Compound, Symmetry, System, Functional, Remark, Minimum Ga–S interatomic distance in charge state -1 [Å], Gallium displacement from the lattice site in the -1 charge state [Å]
molybdenite (MoS2), #194, gallium incorporated on the molybdenum sublattice (Ga_Mo), r²SCAN+rVV10, this charge state isn't settled, 2.43, 0.04